Simulation summary

According to DFT-PBEsol, ordered Ba0.5Sr0.5Mo0.5W0.5O3 (No. 99) ((1+1) SL) has a calculated E_g of 0.00 eV.

According to DFT (LDA), MnCoAs2P2 (No. 10) ((1+1) SL) (remark: doubtful: it includes the strain energy of another functional's geometry) has an E_f of -0.41 eV per atom.

According to MACE-MPA-0 (machine-learned potential), AlCdC2Ni6 (No. 123) ((2+2) SL) has an average volume per atom of 11.1 Å³ per atom.

At the LDA (VWN) level, a two-dimensional structure of GaS (two monolayers in the same orientation, sulfur above sulfur) shows a calculated E_g^dir of 2.261 eV.

According to DFT-PBE, CoNiSi4 (P4/nmm) (2 + 2 superlattice) has a density of states N(E) averaged over approximately E_F ± 0.4 eV of 0.213 states/eV per atom.

At the DFT-PBE level, V3Mn3Sn2 (P-6m2) shows a net magnetization of 0.45 μB/atom.

At the PBE+D3(BJ) level, a two-dimensional structure of CdI2 (two monolayers in the same orientation, iodine above cadmium) shows an electron affinity (EA) of 4.02 eV.

According to DFT-PBEsol, Cd2TeSe (P4/nmm) (2 + 2 superlattice) (remark: doubtful) has a density of states N(E) averaged over approximately E_F ± 0.4 eV of 0.295 states/eV per atom.

At the PET-MAD-S 1.6 (machine-learned potential) level, AlAs shows an arithmetic mean of the Voigt and Reuss shear moduli of 40.01 GPa, a modulus of elasticity (Hill average) of 100.4 GPa, a C11 of 103.9 GPa, a C12 of 50.27 GPa, a C44 of 52.32 GPa and a Poisson's ratio from the Hill-averaged bulk and shear moduli of 0.255. Measurements on AlAs (F-43m) find a shear modulus of 44 GPa, a Young's modulus of 116 GPa, a C11 of 119.9 GPa (zincblende), a C12 of 57 GPa, a C44 of 57.2 GPa (zinc blende, 300 K) and a Poisson's ratio of 0.27.

At the PBE+D3(BJ) level, ordered In0.5Ga0.25Al0.25As (No. 6) shows a calculated E_g of 0.00 eV.

According to DFT-PBEsol, TaVNbCN2 (No. 38) ((2+2) SL) has a density of states N(E) averaged over approximately E_F ± 0.4 eV of 0.298 states/eV per atom.

According to MACE-MPA-0 (machine-learned potential), HfZrCN (P3m1) (1 + 1 superlattice) has an average volume per atom of 12.4 Å³ per atom.